{"compound": "alpha-NbPd3", "system": "ε_biax = -1.5% in the (110) plane, all other strains zero", "method": "PET-OMat-S (machine-learned potential)", "lowest Γ-point phonon frequency excluding acoustic modes (imaginary reported as negative) [1/cm]": 153.5}
{"compound": "BeCd4S5", "space_group": "I-4", "system": "at a pressure of 2 GPa", "method": "r²SCAN", "ΔV/V [%]": -2.785}
{"compound": "MgY2S3", "space_group": "P-3m1", "method": "LDA", "N(E) within ~0.2 eV of E_F [states/eV per atom]": 0.265}
{"compound": "TiClI3", "space_group": "P63mc", "system": "at a pressure of 3 GPa", "method": "optB88-vdW", "remark": "without LO-TO splitting", "top zone-centre optical mode [1/cm]": 457}
{"compound": "Mo2IrSi3", "space_group": "P4/mmm", "method": "LDA (VWN)", "computed band gap [eV]": 0.0}
{"compound": "ZrMnZn4", "space_group": "F-43m", "method": "r²SCAN", "N(E) within ~0.2 eV of E_F [states/eV per atom]": 0.459, "spin polarisation near the Fermi level [%]": -39.17, "maximum spin magnetic moment on a single atom [Bohr magnetons]": 3.417}
{"compound": "Cd3Zn2SeS3Te", "space_group": "Cm", "method": "r2SCAN+SOC", "remark": "doubtful: it includes the strain energy of another functional's geometry", "E_mix (ref. Cd3Zn2Se4Te and Cd3Zn2S4Te, both Imm2) [meV/atom]": 0.525}
{"compound": "Fe2Ni2Ga", "space_group": "R-3m", "method": "GGA-PBEsol", "cell volume per atom [Å^3/atom]": 11}